Computed values

KNaCu6S4 (space group C2/m, No. 12) | HSE | calculated lowest direct bandgap 1.56 eV
MgSnAsP (space group I2_12_12_1, No. 24) | r²SCANh | calculated lowest direct bandgap 1.86 eV | theoretical density 3.96 g/cm3
InTaOF4 (space group P4/mmm, No. 123) | HSE | ΔH_f -2.89 eV atom⁻¹
ZrTiN2 (space group R-3m, No. 166) | GGA-PBEsol | 300 K nanowire resistivity for a square cross section 8 nm on a side 23.8 μΩ-cm
Ta2VN5 (space group Cmcm), (100) surface | r²SCAN | surface energy σ 1.13 J/m²
Ni3Ge2 (space group P-6m2) | GGA-PBEsol | incompressibility 179 GPa
GdYH2O2 (space group P-4m2, No. 115), temperature: 300 | Boltzmann equation in r²SCAN | ⟨Γ/ω⟩ (phonon BTE, r2SCAN, 300 K) 1.30 % | relative coherence contribution to the lattice thermal conductivity at 300 K (BTE, r2SCAN) 0.44 %
Bi2CoCrO6 (space group R3, No. 146) | r²SCAN+U | net magnetic moment μ 0.30 μB per atom
KNaAu4 (space group F-43m) | BEEF-vdW | theoretical density 10.17 g/cm3 | total DOS at the Fermi energy 0.29 per eV per atom
KNaNi2O4 (space group P2_1/c, No. 14) | r²SCAN+U | thermal-conductivity-weighted median phonon mean free path Λ_50 at 300 K (Boltzmann transport, r2SCAN with Hubbard U) 17.5 nm | 4-phonon to total scattering rate ratio τ_4ph⁻¹/τ_tot⁻¹ for heat-carrying modes (phonon BTE, r2SCAN+U, 300 K) 10.0 %
rock salt silicon carbide | r²SCAN | net magnetic moment μ 0.00 μB per atom
KNa4Ca4(AsO4)4F (space group I4/m, No. 87) | r²SCAN | net magnetic moment μ 0.00 μB per atom
tetragonal germanium dioxide | r²SCAN+rVV10 | theoretical density 6.26 g/cm3 | decomposition energy ΔE_d (compound minus competing phases) -526 meV atom⁻¹ | E_coh 5.16 eV atom⁻¹; vs observed: density 6.239 g/cm³ (tetragonal, 298 K), cohesive energy 340.9 kcal/mol (rutile)
Be4TeSe3 (space group P-43m, No. 215), temperature: 300, grain: 20 | Boltzmann equation in PET-MAD, on a structure that the potential relaxed and DFT didn't | mean phonon thermal conductivity κ_ph at 300 K and 20 nm grain size from the Boltzmann transport equation with a machine-learned interatomic potential 7.32 W/(m·K)
Sb4Se5S (space group P2_1/m, No. 11) | r²SCAN+rVV10 | calculated band gap 1.11 eV
Cs2Nb(O2)F5 (space group Fmm2, No. 42) | r²SCAN+rVV10 | ΔH_f -2.90 eV atom⁻¹